First-principles data

Calculations on the (010) surface of Rh2B [Pnma, no. 62] (3.8 Å film) with DFT-PBEsol yield an electronic DOS in a window of about ±0.2 eV centered on the Fermi energy of 1.438 states/eV per atom.
With HSE12s, we obtain for Cr5W [C2/m, no. 12] an electronic DOS in a window of about ±0.2 eV centered on the Fermi energy of 0.418 states/eV per atom.
Calculations on Rh2UGe2 [P4/nmm, no. 129] with mBEEF (remark: not the ground state) yield an electronic DOS in a window of about ±0.2 eV centered on the Fermi energy of 0.937 states/eV per atom, a near-EF spin polarization of 57.14 % and a largest single-site spin moment (m_max) of 2.308 μB.
Calculations on CuNiIrBa [R3m, no. 160] with DFT-PBEsol yield an electronic DOS in a window of about ±0.2 eV centered on the Fermi energy of 0.661 states/eV per atom, an average vF of 2.584 10⁵ m/s, a polycrystalline shear modulus in the Voigt-Reuss-Hill approximation of 32.89 GPa, a Hill-averaged Young's modulus of 87.88 GPa, an elastic stiffness coefficient c11 of 224.3 GPa and an elastic stiffness coefficient c12 of 92.85 GPa.
Calculations on the (100) surface of Hg5Mn2 [P4/mbm, no. 127] (9.7 Å film) with hybrid DFT (HSE06) yield an electronic DOS in a window of about ±0.2 eV centered on the Fermi energy of 0.350 states/eV per atom, a near-EF spin polarization of -8.50 % and a largest single-site spin moment (m_max) of 4.484 μB.
With PBEsol+D3(BJ), we obtain for the (110) surface of In3Se2S2 [C2/m, no. 12] (7.4 Å film) an electronic DOS in a window of about ±0.2 eV centered on the Fermi energy of 0.418 states/eV per atom.
Calculations on the (11-20) surface of Cu4ScP2 [R-3m, no. 166] (9.8 Å film) with MGGAC yield an electronic DOS in a window of about ±0.2 eV centered on the Fermi energy of 0.269 states/eV per atom.
With DFT (r2SCAN), we obtain for Zn3Hf2 [Cmcm, no. 63] an electronic DOS in a window of about ±0.2 eV centered on the Fermi energy of 0.674 states/eV per atom.
With hybrid DFT (HSE06), we obtain for the (11-20) surface of YCaTeSe [R3m, no. 160] (8.4 Å film) an electronic DOS in a window of about ±0.2 eV centered on the Fermi energy of 0.472 states/eV per atom.
Calculations on the (101) surface of CuCo5Ti4 [P4/mmm, no. 123] (8.7 Å film) with r²SCAN+rVV10 (remark: doubtful) yield an electronic DOS in a window of about ±0.2 eV centered on the Fermi energy of 0.551 states/eV per atom, a near-EF spin polarization of 10.33 % and a largest single-site spin moment (m_max) of 1.620 μB.
Calculations on the (11-20) surface of Ti2GaN [R3m] (5.9 Å film) with DFT (LDA) yield an electronic DOS in a window of about ±0.2 eV centered on the Fermi energy of 0.731 states/eV per atom.
Calculations on the (101) surface of Cu4Ni [I4/mmm, no. 139] (5.0 Å film) with hybrid DFT (HSE06) yield an electronic DOS in a window of about ±0.2 eV centered on the Fermi energy of 0.334 states/eV per atom.
With DFT (r2SCAN), we obtain for Ga2MnMo3C2 [P3m1, no. 156] an electronic DOS in a window of about ±0.2 eV centered on the Fermi energy of 0.525 states/eV per atom, a near-EF spin polarization of -7.28 % and a largest single-site spin moment (m_max) of 2.610 μB.
With hybrid DFT (HSE06), we obtain for a (100) thin film of WTi2B2 (about 9 Å thick (on the ordered crystal's own axes), with Sc for the outermost Ti) an electronic DOS in a window of about ±0.2 eV centered on the Fermi energy of 0.423 states/eV per atom.
Calculations on the (001) surface of In5Cu2Sr [C2/m, no. 12] (4.0 Å film) with DFT (LDA) yield an electronic DOS in a window of about ±0.2 eV centered on the Fermi energy of 0.872 states/eV per atom.
Calculations on the (100) surface of TiVAs [P4/nmm] (8.9 Å film) with r²SCAN+D3(BJ)+SOC yield an electronic DOS in a window of about ±0.2 eV centered on the Fermi energy of 0.722 states/eV per atom.
With DFT (r2SCAN), we obtain for SnNiPdTi [F-43m, no. 216] an electronic DOS in a window of about ±0.2 eV centered on the Fermi energy of 0.602 states/eV per atom and an average vF of 3.469 10⁵ m/s.
Calculations on the (010) surface of ZrPt6Zn5 [Cmmm] (18.0 Å film) with r²SCAN+SOC yield an electronic DOS in a window of about ±0.2 eV centered on the Fermi energy of 0.418 states/eV per atom.
With DFT (r2SCAN), we obtain for the (010) surface of VTi2Si2Ge [Cmmm, no. 65] (12.8 Å film) an electronic DOS in a window of about ±0.2 eV centered on the Fermi energy of 0.573 states/eV per atom.
Calculations on the (100) surface of SnZrMg [P4/nmm, no. 129] (10.2 Å film) with DFT (r2SCAN) yield an electronic DOS in a window of about ±0.2 eV centered on the Fermi energy of 0.605 states/eV per atom.
With hybrid DFT (HSE06), we obtain for the (101) surface of Au3Zr2Mg [P4/mmm, no. 123] (11.9 Å film) an electronic DOS in a window of about ±0.2 eV centered on the Fermi energy of 0.630 states/eV per atom.
With DFT-PBEsol, we obtain for Cu5Ag [P4/mmm, no. 123] an electronic DOS in a window of about ±0.2 eV centered on the Fermi energy of 0.297 states/eV per atom, a polycrystalline shear modulus in the Voigt-Reuss-Hill approximation of 49.51 GPa, a Hill-averaged Young's modulus of 134.3 GPa, an elastic stiffness coefficient c11 of 233.3 GPa, an elastic stiffness coefficient c12 of 95.78 GPa and an elastic stiffness coefficient c13 of 144.1 GPa.
Calculations on Sn2Ir2Mg [P-3m1, no. 164] with DFT-PBEsol yield an electronic DOS in a window of about ±0.2 eV centered on the Fermi energy of 0.403 states/eV per atom, a polycrystalline shear modulus in the Voigt-Reuss-Hill approximation of 57.10 GPa, a Hill-averaged Young's modulus of 150.7 GPa, an elastic stiffness coefficient c11 of 198.5 GPa, an elastic stiffness coefficient c12 of 99.19 GPa and an elastic stiffness coefficient c13 of 95.37 GPa.
Calculations on CoFe3 [P4/nmm, no. 129] with DFT-PBEsol yield an electronic DOS in a window of about ±0.2 eV centered on the Fermi energy of 0.688 states/eV per atom, a near-EF spin polarization of 1.85 %, a polycrystalline shear modulus in the Voigt-Reuss-Hill approximation of 99.27 GPa, a Hill-averaged Young's modulus of 256.3 GPa, an elastic stiffness coefficient c11 of 293.8 GPa and an elastic stiffness coefficient c12 of 167.2 GPa.
Calculations on GaZnPdRh [P4mm, no. 99] with TASK yield an electronic DOS in a window of about ±0.2 eV centered on the Fermi energy of 0.301 states/eV per atom and an average vF of 6.458 10⁵ m/s.
With hybrid DFT (HSE06), we obtain for the (001) surface of filled beta-Mn-type Pd2Mo3N (10.2 Å film) an electronic DOS in a window of about ±0.2 eV centered on the Fermi energy of 0.447 states/eV per atom.
With SOGGA, we obtain for a (001) film of ZrMnGe (about 14 Å thick (on the ordered crystal's own axes), with Ti for the outermost Zr) an electronic DOS in a window of about ±0.2 eV centered on the Fermi energy of 0.617 states/eV per atom.
Calculations on the (100) surface of AlScGe [C2/m, no. 12] (4.1 Å film) with DFT-PBEsol yield an electronic DOS in a window of about ±0.2 eV centered on the Fermi energy of 0.543 states/eV per atom.
With DFT (r2SCAN), we obtain for nickel monoaluminide [P3m1, no. 156] an electronic DOS in a window of about ±0.2 eV centered on the Fermi energy of 0.550 states/eV per atom.
With DFT (LDA), we obtain for the (001) surface of ScRu4Sn6 [I-42m] (9.8 Å film) an electronic DOS in a window of about ±0.2 eV centered on the Fermi energy of 0.711 states/eV per atom.
Calculations on the (100) surface of Pt4Ni3Ga [I4/mmm] (5.8 Å film) with hybrid DFT (HSE06) (remark: doubtful: the cells may be in different spin or electronic states, so their differences needn't come from the stated change) yield an electronic DOS in a window of about ±0.2 eV centered on the Fermi energy of 0.309 states/eV per atom, a near-EF spin polarization of -27.00 % and a largest single-site spin moment (m_max) of 1.459 μB.
With DFT-PBEsol, we obtain for the (110) surface of TaAu2Cu [P4mm] (10.1 Å film) an electronic DOS in a window of about ±0.2 eV centered on the Fermi energy of 0.665 states/eV per atom.